Simulation summary

| compound | symmetry | system | method | result |
|---|---|---|---|---|
| tetragonal Fe₃Co | P4/mmm, no. 123 | (3 1 1) surface plane | RPBE | surface energy 2.32 J/m2 |
| tetragonal Ti₂VSi₂ | P4/mbm, no. 127 | - | r2SCAN | density 4.66 g/cm³; energy above competing phases 55 meV/atom; cohesive energy 5.42 eV/atom; states at Fermi level 0.40 per eV per atom |
| NiCo2S4 | Fd-3m | - | r2SCAN | density 5.04 g/cm³; energy above competing phases -2 meV/atom; cohesive energy 4.24 eV/atom; states at Fermi level 0.42 per eV per atom |
| tetragonal AgIn₂AsTe₂ | I4̄m2, no. 119 | - | a fit to the RPA's screening (on r2SCAN's bands) | inverse range of the screening 1.13 Å⁻¹ |